{"formula": "Ga2BiP", "sg": "I-42d, tetragonal", "case": "H interstitial", "xc": "r²SCAN+rVV10", "effective volume of one added hydrogen atom [Å³]": 1.7, "change in total cell magnetisation on addition of one hydrogen atom [μB]": 0.00}
{"formula": "Cd5TeSe4", "sg": "P3m1, trigonal", "case": "H interstitial", "xc": "r²SCAN+rVV10", "effective volume of one added hydrogen atom [Å³]": 20.6, "change in total cell magnetisation on addition of one hydrogen atom [μB]": 0.00}
{"formula": "InSnTe2", "sg": "R-3m", "case": "interstitial H", "xc": "r²SCAN", "effective volume of one added hydrogen atom [Å³]": 31.2, "change in total cell magnetisation on addition of one hydrogen atom [μB]": 0.00}
{"formula": "Zr6In2N", "sg": "Fm-3m, cubic", "case": "H interstitial", "xc": "r²SCAN", "effective volume of one added hydrogen atom [Å³]": 0.2, "change in total cell magnetisation on addition of one hydrogen atom [μB]": -1.02}
{"formula": "Zr5Al3N", "sg": "P63/mcm, hexagonal", "case": "H interstitial", "xc": "r²SCAN", "effective volume of one added hydrogen atom [Å³]": 3.0, "change in total cell magnetisation on addition of one hydrogen atom [μB]": 0.00}
{"formula": "Ga4SnSb2Te", "sg": "I-42m, tetragonal", "case": "H interstitial", "xc": "r²SCAN+rVV10", "effective volume of one added hydrogen atom [Å³]": 19.2, "change in total cell magnetisation on addition of one hydrogen atom [μB]": 0.00}
{"formula": "zinc-blende GeSi", "sg": "F-43m", "case": "interstitial H", "xc": "r²SCAN", "effective volume of one added hydrogen atom [Å³]": 2.2, "change in total cell magnetisation on addition of one hydrogen atom [μB]": 0.00}
{"formula": "n = 3 Ruddlesden–Popper Sr4Ti3O10", "case": "H interstitial", "xc": "r²SCAN", "effective volume of one added hydrogen atom [Å³]": 6.2, "change in total cell magnetisation on addition of one hydrogen atom [μB]": 0.00}
{"formula": "NaMg4P3", "sg": "R-3m, rhombohedral", "case": "H interstitial", "xc": "r²SCAN", "remark": "in a cell of 24 atoms", "effective volume of one added hydrogen atom [Å³]": 2.8}
{"formula": "V5Al2C3", "sg": "R-3m, rhombohedral", "case": "H interstitial", "xc": "r²SCAN", "effective volume of one added hydrogen atom [Å³]": 1.1, "change in total cell magnetisation on addition of one hydrogen atom [μB]": 0.00}
{"formula": "MgHgZn2Se4", "sg": "I-42m", "case": "interstitial H", "xc": "r²SCAN+rVV10", "effective volume of one added hydrogen atom [Å³]": 18.3, "change in total cell magnetisation on addition of one hydrogen atom [μB]": 0.00}
{"formula": "Cd5ZnO6", "sg": "C2/m, monoclinic", "case": "H interstitial", "xc": "r²SCAN", "effective volume of one added hydrogen atom [Å³]": 8.9, "change in total cell magnetisation on addition of one hydrogen atom [μB]": 0.00}